| Formula | Space group | Theory | Result |
|---|---|---|---|
| MgCd4Se5 | I-4m2 | DFT-PBEsol | C13 45.01 GPa; C33 61.22 GPa; C44 22.25 GPa; Hill-averaged Poisson ratio 0.363; speed of sound (longitudinal, polycrystalline) 3.702 km s⁻¹; aggregate shear-wave velocity V_S 1.714 km s⁻¹ |
| KAsS2 | P-3m1 | DFT (LDA) | C13 33.20 GPa; C33 95.41 GPa; C44 32.43 GPa; Hill-averaged Poisson ratio 0.261; speed of sound (longitudinal, polycrystalline) 5.339 km s⁻¹; aggregate shear-wave velocity V_S 3.036 km s⁻¹ |
| Hf2WIn | P4/mmm | DFT-PBEsol | C13 110.3 GPa; C33 162.5 GPa; C44 85.32 GPa; Hill-averaged Poisson ratio 0.297; speed of sound (longitudinal, polycrystalline) 4.041 km s⁻¹; aggregate shear-wave velocity V_S 2.172 km s⁻¹ |
| RbK3Se2 | P-4m2 | DFT-PBEsol | C13 10.48 GPa; C33 29.52 GPa; C44 7.09 GPa; Hill-averaged Poisson ratio 0.294; speed of sound (longitudinal, polycrystalline) 3.250 km s⁻¹; aggregate shear-wave velocity V_S 1.755 km s⁻¹ |
| BeZn4S3Se2 | R3m | DFT-PBEsol | C13 43.91 GPa; C33 149.5 GPa; C44 29.09 GPa; Hill-averaged Poisson ratio 0.304; speed of sound (longitudinal, polycrystalline) 5.161 km s⁻¹; aggregate shear-wave velocity V_S 2.741 km s⁻¹ |
| Ni3In | I4/mmm | DFT-PBEsol | C13 167.2 GPa; C33 207.5 GPa; C44 93.72 GPa; direction-averaged Drude plasma frequency 4.307 eV; free-carrier plasma energy in the ab plane 3.919 eV; intraband plasma energy for polarisation parallel to the c axis 4.993 eV |
| Ca2PbTe3 | P-3m1 | DFT-PBEsol | C13 31.61 GPa; C33 64.94 GPa; C44 35.67 GPa; Hill-averaged Poisson ratio 0.256; speed of sound (longitudinal, polycrystalline) 3.584 km s⁻¹; aggregate shear-wave velocity V_S 2.051 km s⁻¹ |
| CsBiS2 | R-3m | DFT-PBEsol | C13 28.42 GPa; C33 75.32 GPa; C44 26.27 GPa; Hill-averaged Poisson ratio 0.267; speed of sound (longitudinal, polycrystalline) 3.550 km s⁻¹; aggregate shear-wave velocity V_S 2.002 km s⁻¹ |